r2SCAN meta-GGA gives orthorhombic AuPd4Fe3 in Pmma, no. 51 a shortest Fe–Pd bond length of 2.67 Å and a shortest Pd–Au bond length of 2.73 Å.

r2SCAN+rVV10 gives orthorhombic Bi3AlSr3 in Cmce, no. 64 a shortest Al–Bi bond length of 2.76 Å, a shortest Sr–Al bond length of 3.31 Å and a shortest Sr–Bi bond length of 3.38 Å.